DFT results

ScAl₂N₃ in Cm, C_N defect (site 2 of 6), with 16.7% carbon | SCAN (remark: doubtful) | calculated widest gap near the Fermi level: 2.083 eV
GaAl₃P₂As₂ in Amm2, Sb_As defect, 1 in every 8 substituted | SCAN | calculated widest gap near the Fermi level: 1.335 eV | calculated gap between filled and empty levels: 1.335 eV
Cu2ZnSnSe4 in I-42m, Ti substituting for Sn, 1 in 5 | HISS | calculated widest gap near the Fermi level: 1.391 eV | calculated gap between filled and empty levels: 1.391 eV; vs measured: undoped Cu2ZnSnSe4 (kesterite, I-4): band gap = 1.05 eV (300 K, direct)
Sn₂GeSi₂ in P1, neutral Sn_Ge defect (next to 2 Si and 2 Sn), simulation box of 30 atoms | r2SCAN | calculated widest gap near the Fermi level: 0.550 eV | calculated gap between filled and empty levels: 0.550 eV